Calculated properties

Crystal, Space group, System, Functional, Volume [Å³ per atom]
Gd2CN2O2, No. 164, biaxially strained by +1.6% in the (0001) plane, r²SCAN, 15
VFe5S8, No. 6, biaxially strained by -2.4% in the (001) plane, r²SCAN, 15